Ba2NBr (space group R-3m) / r2SCAN meta-GGA / mean atomic volume: 29.3 Å³ per atom
AuCu3-type In3Y, +1.5% equibiaxial strain in (001), other strain components zero / DFT-LDA / theoretical band gap Eg: 0.00 eV [experiment: unstrained In3Y (L1_2, Pm-3m): band gap = 0 eV (a metal, no gap)]
technetium (space group Fm-3m) / rVV10 / theoretical band gap Eg: 0.00 eV [experiment: Tc (hcp, P63/mmc): band gap = 0 eV (a metal, no gap)]
coloradoite (mercuric telluride) / GGA-PBEsol / cell length a: 6.517 Å / crystallographic density Dx: 7.874 g/cm^3 / mean nearest-neighbor separation: 2.822 Å / average distance d_avg from Te to the 4 nearest atoms: 2.822 Å [experiment: a = 6.46 Å (coloradoite, cubic), density = 8.12 g/cm³ (zincblende, calculated from unit cell)]